Simulation summary

trigonal Nb3S5Se (P3m1) was studied in LDA (remark: doubtful: it includes the strain energy of another functional's geometry), where its formation energy per atom equals -1.26 eV per atom.

Within r²SCAN, monoclinic La2Si2O7 (P21) (remark: doubtful: two programs disagree under PBEsol) is found to have a conduction-band effective mass of 1.43 m_0.

Within HSE12s, tetragonal Pt6InSb (P4/mmm) is found to have a theoretical band-gap energy of 0.00 eV.

Within WC, ZrIr2Co (P4/mmm) (-3.6% biaxial strain in the (100) plane, other dimensions held) is found to have a mean Fermi velocity ⟨vF⟩ of 4.304 10⁵ m/s.

C6Br4O6Ru2 (C2/m) (+2.4% shear strain between [100] and [010]) was studied in r2SCAN+D3(BJ), where its E_strained − E_unstrained equals 0.172 meV per atom and its stress in shear equals 0.120 GPa.

Within HSE, tetragonal PtNi4 (I4/mmm) (spin polarization neglected) is found to have a density of states within about 0.4 eV of the Fermi energy of 1.042 states/eV per atom and a ΔE relative to the ferromagnetic (FM) start of 370.4 meV per Ni atom.

Within GGA-PBEsol, monoclinic CoRu5Sn6 (C2/m) is found to have a smallest first-neighbour distance of ruthenium of 2.622 Å and a longest Ru bond length in the first coordination shell of 2.868 Å.

hexagonal Hf6SnBi2 (P-62m) (uniaxially strained by -1.5% along [0001]) was studied in HISS, where its density of states within about 0.2 eV of the Fermi energy equals 0.278 states/eV per atom.

Within HSE, trigonal K2BaMnV2O8 (P-3m1) is found to have a maximum local spin moment of 4.544 μ_B.

rhombohedral YScGa2N4 (R3m) was studied in SCAN, where its theoretical band-gap energy equals 1.01 eV.

tetragonal InB4N5 (I-4) was studied in r²SCAN, where its elastic constant C13 equals 191.4 GPa, its elastic constant C33 equals 563.0 GPa, its elastic constant C44 equals 257.6 GPa, its νH equals 0.212, its polycrystalline P-wave velocity equals 10.79 km/s and its aggregate shear-wave velocity VS equals 6.522 km/s.

Within GGA-PBEsol, tetragonal Rh4Zn3Sn (I4/mmm) (remark: without LO-TO splitting) is found to have a highest Γ-point phonon frequency of 234 cm-1.

Within r²SCAN, tetragonal Rh3Ni3Cu2Al8 (P4/mmm) is found to have a density of states within about 0.4 eV of the Fermi energy of 0.364 states/eV per atom, a Voigt–Reuss–Hill shear modulus of 84.75 GPa, a Hill Young's modulus EH of 219.5 GPa, an elastic constant C11 of 314.8 GPa, an elastic constant C12 of 73.07 GPa and an elastic constant C13 of 148.0 GPa.

Within BLYP, monoclinic MgPbSe2 (C2/m) is found to have a theoretical band-gap energy of 0.82 eV.

cubic Ba3SnO5 (P-43m) was studied in rigid-ion Morse (force field) (remark: without LO-TO splitting), where its highest Γ-point phonon frequency equals 781 cm-1.

Within rSCAN, tetragonal SnZrO3 (P4mm) is found to have a formation energy per atom of -2.66 eV per atom.

triclinic AgSnCl3 (P1) was studied in DD-r2SCANH, where its theoretical band-gap energy equals 4.73 eV.

trigonal Na2BePbP2 (P3m1) (biaxially strained by -2% in the (0001) plane) was studied in LDA, where its volume equals 20.1 Å³ per atom.

Within DD-RSH-CAM, tetragonal C4H8I4Sn (P-421c) is found to have a theoretical min. direct gap of 5.553 eV.

VCo6Ge (P4/mmm) (-1.5% biaxial strain in the (001) plane, other dimensions held) was studied in PBEsol+DMFT, where its largest lasting magnetic moment of any d shell in the paramagnetic regime equals 0.726 μ_B, its largest instantaneous d-electron local moment equals 1.836 μ_B and its quasiparticle mass enhancement equals 1.697.

cubic GaAl3Sb4 (P-43m) was studied in LDA, where its mh* (harmonic average over directions) equals 0.142 m_0.

Within GGA-PBEsol, tetragonal Sr2Ag2CoO2Se2 (I4/mmm) is found to have a density of states within about 0.2 eV of the Fermi energy of 0.469 states/eV per atom, a spin polarisation near the Fermi level of -85.05 %, a Voigt–Reuss–Hill shear modulus of 33.08 GPa, a Hill Young's modulus EH of 86.80 GPa, an elastic constant C11 of 127.1 GPa and an elastic constant C12 of 81.54 GPa.

Within GGA-PBEsol, trigonal V2W4C3N3 (P3m1) is found to have an elastic constant C33 of 853.1 GPa, an elastic constant C44 of 231.1 GPa, a νH of 0.227, a polycrystalline P-wave velocity of 7.370 km/s, an aggregate shear-wave velocity VS of 4.378 km/s and an elastic Debye temperature θD of 676.4 K.

Within HSE, rhombohedral Nb4W2RhCu (R-3m) is found to have a density of states within about 0.2 eV of the Fermi energy of 0.541 states/eV per atom.

Within r2SCAN+D3(BJ), monoclinic C7H4BrNO (P21) (remark: doubtful) is found to have a conduction-band effective mass of 6.13 m_0.

orthorhombic Sc2MnNi3 (Cmmm) (uniaxially strained by +0.8% along [001]) was studied in PBEsol+DMFT, where its largest lasting magnetic moment of any d shell in the paramagnetic regime equals 3.407 μ_B and its largest instantaneous d-electron local moment equals 3.576 μ_B.

cubic Mg6TiO8 (Fm-3m) was studied in PET-OMAD-S (machine-learned potential), where its min. optical phonon freq. at Γ (imag. as negative) equals 193.2 cm-1.

trigonal NbV5C3 (P31m) was studied in GGA-PBEsol, where its min. optical phonon freq. at Γ (imag. as negative) equals 203.5 cm-1.

Within HSE, monoclinic Ag2In2STe3 (C2) is found to have a theoretical min. direct gap of 1.060 eV.

orthorhombic CoCu2Pt2Pd4 (Imm2) was studied in PET-OMat-S (machine-learned potential), where its min. optical phonon freq. at Γ (imag. as negative) equals 81.62 cm-1.

tetragonal Co2NiGa3 (P4/mmm) (biaxially strained by -0.5% in the (001) plane) was studied in GGA-PBEsol, where its theoretical band-gap energy equals 0.00 eV.

orthorhombic In3Ga2P2As3 (Imm2) (biaxially strained by -3.6% in the (010) plane) was studied in HSE, where its volume equals 23.9 Å³ per atom.